First-principles data

Ba(OH)I·4H2O (P-1, #2) | r2SCAN+rVV10 | per-atom electron population of the occupied I(5p) states 5.7 | centroid of the occupied I 5p PDOS (E_VBM = 0) -0.70 eV
Tl2VBrCl5 (Imm2) | r2SCAN+U+rVV10 | heat of formation -1.22 eV/atom
CsKBr2F2 (I4mm, #107) | r2SCAN+rVV10 | average volume per atom 26.8 Å3/atom
Y3Zn7Ga4 (C2/m, #12) | r²SCAN | volume-specific absorption cross-section σ_abs/V of a small sphere in H₂O (400–700 nm) 13 μm²/μm³ | volume-specific absorption cross-section σ_abs/V of a small sphere in H₂O (700–1350 nm) 3.7 μm²/μm³